Calculations on CsCuO [Cmcm] with HSE06 yield a magnetization M of 0.00 μB per atom. Calculations on Ti3CO2 [C2/m, no. 12] with PBE yield a magnetization M of 0.00 μB per atom. With r2SCAN, we obtain for Rb2CeBr4F2 [C2/m] a magnetization M of 0.00 μB per atom. With PBE0, we obtain for Ba2ZrReO6 [Fm-3m, no. 225] a magnetization M of 0.00 μB per atom. Calculations on BeW2F8 [C2] with r²SCAN+U yield a magnetization M of 0.00 μB per atom. Calculations on Ti3VNi3 [P-6m2, no. 187] with r2SCAN yield a magnetization M of 0.00 μB per atom. Calculations on Mg2MnWO6 [R3, no. 146] with HSE06 yield a magnetization M of 0.00 μB per atom. Calculations on RbK3Mn3F11 [Amm2] with r²SCAN+U (remark: the magnetic order is undecided) yield a magnetization M of 0.00 μB per atom. With HSE06, we obtain for Ba2LaSbO6 [R-3, no. 148] a magnetization M of 0.00 μB per atom. With r2SCAN, we obtain for calcium dicarbide [Cmcm, no. 63] a magnetization M of 0.00 μB per atom. With r2SCAN, we obtain for BaLaH5 [I4_1md, no. 109] a magnetization M of 0.00 μB per atom. Calculations on V3SiC [Cmcm, no. 63] with r2SCAN yield a magnetization M of 0.00 μB per atom. With r2SCAN, we obtain for MoRuP [P-62m, no. 189] (remark: the magnetic order is undecided) a magnetization M of 0.09 μB per atom. Calculations on CaCdSn [F-43m, no. 216] with r2SCAN yield a magnetization M of 0.00 μB per atom. Calculations on Ni2OF2 [P-3m1, no. 164] with r²SCAN+rVV10 yield a magnetization M of 0.00 μB per atom. With PBE, we obtain for Y3BiTe3 [R3m, no. 160] a magnetization M of 0.00 μB per atom. Calculations on D022 TaPd3 [I4/mmm, no. 139] with r2SCAN yield a magnetization M of 0.00 μB per atom. Calculations on CsGaSe2-mC16 [C2/c, no. 15] with HSEsol yield a magnetization M of 0.00 μB per atom. Calculations on KNaO [P4/nmm, no. 129] with r2SCAN yield a magnetization M of 0.00 μB per atom. Calculations on V2Te2O7F2 [P-1, no. 2] with r²SCAN+rVV10 yield a magnetization M of 0.00 μB per atom. With r2SCAN, we obtain for Ti7W [P-1, no. 2] a magnetization M of 0.00 μB per atom. With r²SCAN+rVV10, we obtain for caesium silver antimony chloride [P4/mmm, no. 123] a magnetization M of 0.00 μB per atom. Calculations on EuMo6S8 [R-3] with r2SCAN yield a magnetization M of 0.40 μB per atom. Calculations on Ba4As2O [I4mm, no. 107] with HSE06 yield a magnetization M of 0.00 μB per atom.